Crystal & Symmetry & System & experimental value & Method & Remark & Result \\
\hline
monoclinic BaNaP6 & Cm & Ta substituting for Na (Ta_Na), sublattice concentration 1/4 & - & PET-OMat-S (machine-learned potential) & - & energy of substitution 1.11 eV \\
monoclinic PtNi & C2/m & - & PtNi (disordered, Fm-3m): saturation moment per atom 0.25 μB (disordered, vibrating sample magnetometer) & DFT-LDA & - & magnetic moment 0.50 Bohr magnetons per atom \\
monoclinic TaNb2N3(010) & Cm & film thickness 5.9 Å & - & GGA-PBEsol & - & surface energy 3.24 J/m^2 \\
cubic Laves phase MgZn2 & - & - & - & GGA-PBEsol & - & DOS within ~0.4 eV of EF 0.270 states/eV per atom \\
BiSbSe2Te & - & two-dimensional (2D) nanosheet & - & GGA-PBEsol & - & EA 4.76 eV \\
Co2Ni3Cu2 & R3m & - & - & GGA-PBE & - & magnetic moment 0.73 Bohr magnetons per atom \\
CaF2-type cobalt disilicide(110) & - & film thickness 7.5 Å & CoSi2 (Fm-3m): work function 4.62 eV (polycrystal) & rev-vdW-DF2 & - & vacuum work function 5.16 eV \\
trigonal InAuCuSb(11-20) & P3m1 & film thickness 8.6 Å & - & PET-OMat-S (machine-learned potential) & - & surface energy 0.62 J/m^2 \\
rhombohedral ordered Zr0.5Hf0.5C(10-10) & R-3m & film thickness 4.7 Å & - & PET-OMat-S (machine-learned potential) & - & surface energy 3.60 J/m^2 \\
orthorhombic ordered YTa0.5Nb0.5O4 & C222 & - & - & GGA-PBE & - & calculated bandgap energy 2.24 eV \\
rhombohedral MnNiTe2 & R-3m & - & - & SevenNet-l3i5 (machine-learned potential) & - & elastic constant C44 41.27 GPa; Hill-averaged Poisson ratio 0.366; aggregate compressional wave velocity VP 4.181 km/s; polycrystalline shear wave velocity 1.921 km/s; elastic-constant Debye temperature TD 238.3 K \\
tetragonal SrAg2As2 & I4/mmm & - & - & r²SCAN & - & DOS within ~0.4 eV of EF 0.322 states/eV per atom \\
tetragonal yttrium tantalate(100) & I-4m2 & film thickness 6.0 Å & - & GGA-PBE & - & EA 3.88 eV \\
orthorhombic ordered PdGe0.5Si0.5(100) & Pmn21 & film thickness 5.2 Å & - & GGA-PBEsol & - & DOS within ~0.2 eV of EF 0.374 states/eV per atom \\
trigonal K2Sn2CTe(11-20) & P3m1 & film thickness 3.8 Å & - & DFT-LDA & - & vacuum work function 2.88 eV \\
NbWTe2S2 & - & two-dimensional (2D) nanosheet & - & GGA-PBEsol & - & ΔE_mix vs. isostructural 2D NbWS4 and 2D NbWTe4 -13.22 meV atom⁻¹ \\
monoclinic AlVTe4 & P2/m & two-dimensional (2D) nanosheet, 1 ML & - & PBE+D3(BJ) & - & average nearest-neighbor distance ⟨dNN⟩ 2.732 angstrom; thickness t measured between outermost atomic centres 3.563 angstrom; unit-cell parameter a 3.321 angstrom; unit-cell edge length b 7.016 angstrom \\
ZrNiAl & P-62m & - & - & DFT-LDA & doubtful: it includes the strain energy of another functional's geometry & E_f -0.69 eV/atom \\
orthorhombic Pt3Ge2 & Cmcm & Bi substituting for Ge (Bi_Ge) (7-fold site), doped with 25% bismuth & - & r²SCAN & - & DOS within ~0.4 eV of EF 0.350 states/eV per atom \\
Cd3ZnSe2Te2 & Cm & (010) surface, 8.9 Å film & - & PW91 & - & EA 4.07 eV \\
trigonal Zr3CN2 & P-3m1 & - & - & PET-OMAD-S (machine-learned potential) & - & E_f -1.67 eV/atom \\
trigonal Co2Pd(11-20) & P-3m1 & film thickness 6.4 Å & - & DFT-LDA & - & magnetic moment 1.30 Bohr magnetons per atom \\
tetragonal ScIn3Te4 & I-42m & - & - & GGA-PBE & doubtful: it includes the strain energy of another functional's geometry & E_f -0.47 eV/atom \\
hexagonal NiCu & P-6m2 & Fe substituting for Ni (Fe_Ni) (site 3 of 3), doped with 20% iron & - & GGA-PBEsol & doubtful & relative change in volume per atom 0.884 % \\